Task: estimate the r2SCAN result for a neutral F vacancy in SrY2F8 (C2/m) (site 8j at 0.19 0.14 0.57, F-rich).
Answer: formation energy E_f 6.9 eV

Task: estimate the PBE0 result for a complex of a Hf atom occupying an Al lattice site and a La atom occupying an Al lattice site (Hf_Al–La_Al) in α-alumina (remark: some electrons of Hf_Al–La_Al(-2) may be the host's own; the host may rearrange around Hf_Al–La_Al(-2)).
Answer: (-/2-) double acceptor level above the valence band 8.20 eV

Task: estimate the r2SCAN with HSE06 band edges result for S vacancy in Y3CuSiS7 (P63) (site 6c at 0.11 0.58 0.74, in the growth that favours it most) (remark: further charges may be stable).
Answer: ΔHf (EF = E_VBM + Eg/2) 1.68 eV

Task: estimate the r2SCAN with HSE06 band edges result for a N atom occupying a Se lattice site (N_Se) in cubic Zn4SeS3 (P-43m) (in the growth that favours it most) (remark: further charges may be stable).
Answer: ΔHf (EF = E_VBM + Eg/2) 1.49 eV

Q: What does r2SCAN give for the (001) face of monoclinic strontium aluminate (top layer O, then Al, from the bulk band edges)?
A: The ionisation energy is 7.8 eV.

Task: estimate the HSE06 result for monoclinic PtSnS4 (C2/m).
Answer: theoretical monolayer bandgap Eg 2.13 eV

Q: What does HSE06 give for a complex of a B atom occupying a C lattice site and a Ge atom occupying a Si lattice site (B_C–Ge_Si) in 4H-silicon carbide (P63mc)?
A: The pair binding energy (energy released on pairing) for Fermi energy at the valence band edge is 0.19 eV, the pair binding energy (energy released on pairing) for Fermi energy at mid-gap is 0.16 eV, the pair binding energy (energy released on pairing) for Fermi energy at the conduction band edge is 0.16 eV and the pair binding energy (energy released on pairing) for neutral defects is 0.18 eV.

Q: What does r2SCAN+rVV10 give for CaAg2RhCl8 (P2/m)?
A: The mean atomic volume is 23 Å³ per atom.

Q: What does r2SCAN give for the (001) face of orthorhombic Ti4Cr3Mn5 (Amm2) (top layer Mn, then 2 Ti and, on the other side, top layer Cr, then 2 Ti)?
A: The γ_avg is 2.07 J/m2 and the mean tensile surface stress averaged over in-plane directions is -1.5 N/m.

Q: What does HSE06 give for the (110) surface of Cs3MgH5 (I4/mcm) (ending in Cs over 2 H, from the bulk band edges)?
A: The conduction band minimum below the vacuum level is 0.1 eV.

Task: estimate the r2SCAN result for beta-TiCu3.
Answer: minimum Cu–Cu interatomic distance 2.51 angstrom and minimum Ti–Cu interatomic distance 2.56 angstrom

Q: What does r2SCAN with HSE06 band edges give for interstitial H (H_i) in cubic Bi12SnO20 (I23)?
A: The (+/-) transition level above the valence band is 2.91 eV and the (+/-) transition level below the conduction band is 0.61 eV.

Task: estimate the r2SCAN with HSE06 band edges result for a La atom occupying a Sr lattice site (La_Sr) in CaFe2O4-type strontium yttrium oxide (in the growth that favours it most) (remark: further charges may be stable).
Answer: ΔHf (EF = E_VBM + Eg/2) -1.43 eV

Task: estimate the r2SCAN result for Ga on Si's site next to Hf on Si's site in α-quartz SiO2 (P3221) (remark: Ga_Si–Hf_Si(-1) is lower with its parts further apart).
Answer: pair binding energy (energy released on pairing) for Ga_Si^- + Hf_Si^0 ⇌ (Ga_Si-Hf_Si)^- -0.14 eV

Q: What does r2SCAN+rVV10 with HSE06 band edges give for a Sb atom occupying a Sn lattice site (Sb_Sn) in monoclinic Mg2Sn2As3P (C2)?
A: The zero-phonon energy for hole capture at a centre of charge 0 is 1.21 eV, the lattice relaxation energy for hole capture by the 0 charge state is 0.21 eV, the mean energy of the phonons coupled to hole capture by a centre of charge 0 is 26 meV, the lower bound on the Huang–Rhys factor S for hole capture in charge state 0 is 8.1, the crossing-point barrier for nonradiative multiphonon hole capture by the center in charge state 0 is 1.21 eV and the PL peak position for radiative hole capture by the 0 charge state is 1.00 eV.

Q: What does DD-RSH-CAM give for a vacancy on the F sublattice (V_F) in orthorhombic Ba2BN2F (Pnma)?
A: The (+/0) donor level above the valence band is 3.06 eV, the donor ionization energy (+/0) is 1.77 eV, the acceptor ionization energy (0/-) is 4.33 eV and the (0/-) acceptor level below the conduction band is 0.51 eV.

Q: What does HSE06 on a learned potential's paths give for vacancy-mediated Ba self-diffusion in orthorhombic barium carbonate (Pnma) (ion charge: 2, path: the easiest)?
A: The migration energy barrier is 1.01 eV.

Q: What does HSE06 give for a vacancy on the Cd sublattice (V_Cd) in chalcopyrite cadmium tin phosphide (I-42d) (remark: further charges may be stable)?
A: The (2+/+) double donor level above the valence band is 0.37 eV, the (2+/+) double donor level below the conduction band is 0.83 eV, the (+/2-) transition level above the valence band is 0.53 eV and the (+/2-) transition level below the conduction band is 0.67 eV.

Task: estimate the HSE06 result for the (100) face of monoclinic Ca3MnFe2O8 (P21) (top layer a half layer of O, then O, from the bulk band edges).
Answer: conduction band minimum below the vacuum level 3.7 eV

Task: estimate the HSE06 result for a Tb atom occupying a Sr lattice site (Tb_Sr) in monoclinic Sr3ScP3 (P21/c) (site 4e at 0.31 0.74 0.79) (remark: further charges may be stable; 4f levels left out).
Answer: (+/0) donor level above the valence band 2.00 eV and donor ionization energy (+/0) 0.34 eV

Task: estimate the HSE06 result for interstitial C (C_i) in monoclinic hafnium oxide (remark: further charges may be stable).
Answer: (4+/2+) transition level above the valence band 2.12 eV, (4+/2+) transition level below the conduction band 3.60 eV, (2+/+) double donor level above the valence band 3.51 eV, (2+/+) double donor level below the conduction band 2.21 eV, (+/0) donor level above the valence band 3.62 eV and donor ionization energy (+/0) 2.09 eV

Q: What does r2SCAN with HSE06 band edges give for Ti on Al's site in zinc-blende AlP (F-43m)?
A: The zero-phonon energy for hole capture at a centre of charge 0 is 1.34 eV, the lattice relaxation energy for hole capture by the 0 charge state is 0.19 eV, the mean energy of the phonons coupled to hole capture by a centre of charge 0 is 46 meV, the lower bound on the Huang–Rhys factor S for hole capture in charge state 0 is 4.1, the crossing-point barrier for nonradiative multiphonon hole capture by the center in charge state 0 is 1.77 eV and the PL peak position for radiative hole capture by the 0 charge state is 1.15 eV.

Task: estimate the HSE06 result for the (001) face of double perovskite Ca2FeMoO6 (top layer 2 O, then FeMo, from the bulk band edges).
Answer: ionisation energy 5.0 eV

Q: What does HSE06 give for interstitial H (H_i) in monoclinic KSb (P21/c)?
A: The (+/-) transition level above the valence band is 0.83 eV and the (+/-) transition level below the conduction band is 0.40 eV.

Q: What does r2SCAN give for the (001) face of orthorhombic YRhGa (Pnma) (top layer Y, then Rh)?
A: The γ_surf is 1.6 J/m2.

Task: estimate the HSE06 result for the (021) surface of ScGa7N8 (Cm) (ending in ScGa3N4 over Ga4N4, from the bulk band edges).
Answer: ionisation energy 5.6 eV

Q: What does HSE06 give for the (100) surface of Cs2LiLuCl6 (Fm-3m) (ending in half a plane of Cs2Cl2 over LiLuCl4, from the bulk band edges)?
A: The conduction band minimum below the vacuum level is 0.3 eV.

Q: What does r2SCAN give for the (10-10) face of hexagonal InTi4N3 (P63/mmc) (top layer In (out of InTi2N2), then 2 Ti (out of Ti4N2), 2 N (out of InTi2N2), InTi2 (out of InTi2N2), Ti2N2 (out of Ti4N2), Ti2N2 (out of InTi2N2) and InTi2N2)?
A: The γ_surf is 1.8 J/m2.

Task: estimate the r2SCAN result for the (100) face of tetragonal Sr3AlHO4 (I4/mcm) (top layer Sr, then 2 O, from the bulk band edges).
Answer: ionisation energy 4.2 eV

Q: What does r2SCAN+rVV10 give for monoclinic Ca3Cu2Br8 (C2/m)?
A: The single-layer strain on separation from the parent crystal is -0.5 %, the repeat distance per layer in the bulk is 6.36 angstrom and the minimum interlayer atom–atom distance is 3.48 angstrom.

Q: What does HSE06 give for vacancy-assisted diffusion of substitutional S on As sites in ordered zinc-blende InGaAs2 (+2 charge state) (remark: The search reached its limit of time before it had tried every likely hop, so a lower path is likelier than usual; The guest and the vacancy have formal charges of one sign, so they may repel, and be kept together only by the definition)?
A: The migration energy barrier along the [0 1 0] direction is 2.31 eV and the highest saddle-point energy for solute jumps is 2.21 eV.

Q: What does r2SCAN+rVV10 with HSE06 band edges give for O vacancy in Rb2(OH)Br (P21/m) (in the growth that favours it most) (remark: further charges may be stable)?
A: The energy of formation for net charge +2 with the electron chemical potential at the VBM is -2.81 eV, the energy of formation for net charge +1 with the electron chemical potential at the VBM is -0.76 eV and the energy of formation for net charge 0 with the electron chemical potential at the VBM is 0.33 eV.